Computed values

AlF2I adsorbed on Al/Co-terminated CoAl(110) was studied in optB88-vdW//rev-vdW-DF2 (remark: the same calculation in rev-vdW-DF2 missed its lab check on binding energies; a pose with a barely broken bond is lower; some starts fell apart, so it may be short-lived), where its harmonic ΔG_ads at 200 °C, 10 Pa equals -0.61 eV, its harmonic ΔG_ads at 300 °C, 10 Pa equals -0.34 eV and its harmonic ΔG_ads at 400 °C, 10 Pa equals -0.06 eV. the reaction CH3NH2* → CH3* + NH2* on Si-terminated PtSi(011) (axes b < a < c) was studied in r²SCAN+rVV10//rev-vdW-DF2 (remark: the same calculation in rev-vdW-DF2 missed its lab check), where its activation barrier relative to the adsorbed reactant equals 1.81 eV and its transition-state energy referenced to the vapour-phase reactant equals 0.05 eV. Interstitial N in RuAl intermetallic (space group Pm-3m) (in equilibrium with N2 at 1 bar, compound phases excluded) was studied in r2SCAN (remark: not checked against measurements), where its log10 of the nitrogen solubility (atoms per host atom) at 100 °C equals -10.5, its log10 of the nitrogen solubility (atoms per host atom) at 400 °C equals -7.8 and its log10 of the nitrogen solubility (atoms per host atom) at 800 °C equals -6.5. Within optB88-vdW//rev-vdW-DF2, NH3* → NH2* + H* on Mo(111) (remark: not checked against measurements) is found to have a reaction energy for separately adsorbed reactants and products of -0.70 eV. Within r²SCAN+rVV10, the reaction Mo(CO)6 → Mo(CO)5* + CO at a full inhibitor layer of acetic acid (bound by AcOH + OH* → C2H3O2* + H2O; 5.4 per nm²) on a-Al2O3 slab with 7.2 surface OH per nm² (1.11 nm² supercell) (remark: a surface atom is drawn up, over an unknown barrier; an unconfirmed saddle; one patch of a glass that a learned potential made; the reference layer relaxed to a lower form; the slab has a lower form) is found to have a QTAIM charge of the reacting O atom at the transition state of -1.41 e, a QTAIM charge of the reacting Mo atom at the transition state of 1.47 e and a QTAIM charge of the reacting C atom at the transition state of 1.10 e. Within HSE06 on r²SCAN geometries, an O atom (bonded to 4 In; 3.32 Å from the defect) at an O vacancy (charge +2; the missing O was bonded to 3 In and 1 Zn; nearest metals In at 2.3 Å, Zn at 2.5 Å, In at 2.7 Å, In at 3.2 Å and In at 3.3 Å) in amorphous In-Zn oxide (In:Zn = 1:2) (remark: such values missed their lab check; a learned potential made the glass) is found to have an oxygen-17 quadrupolar coupling C_Q of 4.29 MHz. Within r²SCAN+rVV10//rev-vdW-DF2, the reaction Ta(HN(CH3)2)(N(CH3)2)N* → Ta(N(CH3)2)N* + HN(CH3)2* on N-terminated ε-TaN(10-11) (remark: this method puts whole depositions too far uphill) is found to have a reaction energy for separately adsorbed reactants and products of -0.06 eV. Within rev-vdW-DF2 with HSE06 band edges, Gd at the Hf position in monoclinic HfO2 (chemical potentials referenced to the elemental phases) (remark: the guest's 4f shell is frozen; not checked against measurements) is found to have a formation energy with the Fermi level at midgap of 1.26 eV and a favored charge state for the Fermi level at the gap center of -1 e. Within transition-state theory on r²SCAN+rVV10, the reaction Si-N + H2 → Si-H + H-N of one molecule with one Si-N bond in Si2N2O (amorphous) (N bound to 3 Si is displaced from Si with 1 O and 3 N ligands, at a single representative 1.73 Å bond forming Si–N–Si angles of 86° and 119°) (remark: not checked against measurements; a learned potential made the glass; other bonds change too; the highest of 3 saddles; rough, as the saddle's unstable mode wasn't resolved; the attacked bond doesn't fully break; no tunnelling or back reaction) is found to have a log10 prefactor (s⁻¹, incl. ZPE term, 900 °C) of 11.8. One NH3 molecule in amorphous SiO2 (densified) (bottleneck geometry for a single cell: centre to nearest atom of the empty glass 2.13 Å, ring composition 11 Si and 11 O, shortest guest–glass separation H···O 1.93 Å) was studied in transition-state theory on r²SCAN+rVV10 (remark: not checked against measurements; the glass is a bond-switching model; a lower path may be missing; uncertain by an order of magnitude or more; a real film may be far more permeable), where its log10 permeability coefficient (mol m⁻¹ s⁻¹ Pa⁻¹) for that cell at 200 °C, dilute gas equals -24.1, its log10 permeability coefficient (mol m⁻¹ s⁻¹ Pa⁻¹) for that cell at 400 °C, dilute gas equals -21.6 and its log10 permeability coefficient (mol m⁻¹ s⁻¹ Pa⁻¹) for that cell at 900 °C, dilute gas equals -18.8. Within r²SCAN+rVV10, single Cu adatom on a free-standing pristine 1T-SnS2 monolayer (remark: not checked against measurements) is found to have a ΔE‡ for passage through the sheet, relative to the landing site of 2.13 eV. Within RPBE, V_Rh at the fcc Rh(331) surface (bulk-truncated surface, enlarged supercell with 180 sites) (remark: the same calculation in r2SCAN missed its lab check on pure metals' adatoms) is found to have an Em∥, migration barrier in the [-110] direction of 1.01 eV and a migration energy perpendicular to [-110] of 1.81 eV.